At the GGA-PBEsol level, epsilon-FeSi-type nickel monosilicide (uniaxially strained by +2.4% along [001]) shows an average DOS within approximately ±0.2 eV of the Fermi level of 0.322 states/eV per atom, a strain energy E$_s$ of 1.957 meV per atom and a σ$_{uniaxial}$ (tensile > 0) of 1.768 GPa.

At the GGA-PBEsol level, Be2Cd2Se3Te (Pm) (remark: without LO-TO splitting) shows a top zone-centre optical mode of 484 cm⁻¹.

According to LDA, monoclinic Sn$_2$TiWS$_8$ (C2/m, #12) has an average DOS within approximately ±0.4 eV of the Fermi level of 0.433 states/eV per atom.

At the HISS level, hexagonal YMg$_2$ (P6/mmm, #191) shows an elastic stiffness c13 of 22.50 GPa, an elastic stiffness c33 of 62.21 GPa, an elastic stiffness c44 of 25.16 GPa, a Poisson's ratio ν$_H$ in the Hill approximation of 0.206, a longitudinal sound speed in the polycrystalline material of 5.354 km s⁻¹ and an isotropic aggregate V$_S$ of 3.257 km s⁻¹.

According to r²SCAN, cubic GaCu$_2$Ti (Fm$\bar{3}$m, #225) has a mass density of 7.666 g/cm3, an average nearest-neighbor distance ⟨d$_{NN}$⟩ of 2.582 Å, a cell parameter a of 5.963 Å and an average nearest-neighbor distance at the 8-coordinate Ga site of 2.582 Å.

At the HSE level, monoclinic Mn$_2$Pb$_2$S$_3$Te (Pm, #6) shows a mean atomic volume of 28.1 Å^3/atom.

According to GGA-PBEsol, rhombohedral PdHf$_2$Te$_6$ (R$\bar{3}$, #148) has a mean atomic volume of 28.2 Å^3/atom.

According to BEEF-vdW, ScW2B4 (Immm) has a formation enthalpy of -0.64 eV/atom.

At the SCAN level, orthorhombic Zn$_2$BaGe$_2$ (Fmmm, #69) (remark: doubtful: it includes the strain energy of another functional's geometry) shows a formation enthalpy of -0.43 eV/atom.

At the GGA-PBEsol level, tetragonal Au$_2$MoZr$_3$ (P4/mmm, #123) shows a formation enthalpy of -0.41 eV/atom.

At the HSE level, rhombohedral ordered Hf$_{0.5}$Ti$_{0.5}$Ge (R$\bar{3}$m, #166) shows an average DOS within approximately ±0.2 eV of the Fermi level of 0.189 states/eV per atom and a mean Fermi velocity ⟨v$_F$⟩ of 5.765 10⁵ m/s.

According to GAM, HfZr5In3N3 (Cm) has a mean atomic volume of 17.7 Å^3/atom.

At the GGA-PBEsol level, cubic W$_3$Nb (Fm$\bar{3}$m, #225) shows an elastic stiffness c44 of 117.3 GPa, a Poisson's ratio ν$_H$ in the Hill approximation of 0.304, a longitudinal sound speed in the polycrystalline material of 5.275 km s⁻¹, an isotropic aggregate V$_S$ of 2.798 km s⁻¹ and a Debye temperature from elastic constants of 369.1 K.

At the r²SCAN+rVV10 level, rhombohedral ZnMg$_3$S$_3$Te (R3m, #160) shows a mean atomic volume of 24.0 Å^3/atom.

At the GGA-PBEsol level, rhombohedral BiAlScLiO$_6$ (R3, #146) (remark: without LO-TO splitting) shows a top zone-centre optical mode of 669 cm⁻¹.

According to LAK, MgYPd2 (Fm-3m) (on the lattice of MgYAu2) has an average DOS within approximately ±0.2 eV of the Fermi level of 0.513 states/eV per atom and a mean Fermi velocity ⟨v$_F$⟩ of 7.245 10⁵ m/s.